GGA-PBEsol predicts that Fe2 Pd1 Pt1 in Pmmm, orthorhombic has a magnetic moment per atom of 1.65 Bohr magnetons per atom.
LDA predicts that S1 Se1 Te4 Zn6 in P3, trigonal has a computed VBM–CBM gap of 0.74 eV.
r²SCAN+rVV10 predicts that Mn6 N2 Ni1 Pt1 in P4/mmm, tetragonal (-2.4% biaxial strain in the (001) plane) has an atomic volume of 9.7 Å3/atom.
GFN1-xTB (tight binding) gives 4H-carborundum in P6$_3$mc, hexagonal (+1% biaxial strain in the (10-10) plane, other dimensions held) a computed E$_g$ (direct) of 3.090 eV. When unstrained SiC (cubic, F-43m) is measured, the smallest direct gap is 6.0 eV (300 K).
GGA-PBE predicts that K2TaNbO6 in Fm-3m (-2.4% biaxial strain in the (001) plane) has a computed VBM–CBM gap of 1.84 eV. Experiment gives unstrained KTa0.5Nb0.5O3 (alloy) a band gap of 3.6 eV.
GGA-PBE predicts that Au1 Cu1 Sn2 in P$\bar{3}$m1, trigonal has an atomic volume of 21.4 Å3/atom.
WC gives HfZrO4 in P21/m (remark: doubtful: the differences between the cells may be largely numerical noise or rounding) a m$_e$* of 0.84 m_0.
r²SCAN+D3(BJ) predicts that F2 H1 P1 in P2$_1$2$_1$2$_1$, orthorhombic (+2% biaxial strain in the (001) plane, other dimensions held) has a computed VBM–CBM gap of 3.56 eV.
GGA-PBE gives B2 N1 P1 in R3m, rhombohedral an orientationally averaged effective hole mass (harmonic average) of 0.300 m_0, a G$_{VRH}$ of 182.9 GPa, a Hill-averaged Young's modulus of 426.6 GPa, an elastic constant C$_{11}$ of 424.9 GPa and an elastic constant C$_{12}$ of 99.24 GPa.
GGA-PBEsol gives KZn2 in Fd-3m an enthalpy of formation of 0.23 eV atom⁻¹.
GGA-PBE predicts that H1 I1 Ti1 in P6$_3$/mmc, hexagonal has a DOS within ~0.2 eV of E$_F$ of 0.989 states/eV per atom, a spin polarization around the Fermi energy of 99.64 % and a maximum atom-resolved spin moment of 1.308 Bohr magnetons.
HSE06@PBE gives Zr3HfO8 in P-4m2 a computed VBM–CBM gap of 6.17 eV.
PBE+U gives Eu2ZnB6O12 in R-3 an atomic volume of 11.2 Å3/atom.
GGA-PBEsol predicts that As2 Au1 K5 in P6$_3$/mmc, hexagonal has a computed E$_g$ (direct) of 0.433 eV.
LDA predicts that Mn1 Sb2 Se4 in C2/m, monoclinic (no spin) (remark: doubtful: it includes the strain energy of another functional's geometry) has an energy referenced to the solution from a ferromagnetic initial guess of 792.3 meV per Mn atom.
GFN1-xTB (tight binding) gives Ga4PAs2Sb in Cm a Θ$_D$ (elastic) of 278.5 K.